Calculated properties

| formula | symmetry | theory | bulk modulus [GPa] |
|---|---|---|---|
| NaHgS (sodium mercury sulfide) | C2/m | r2SCAN | 18 |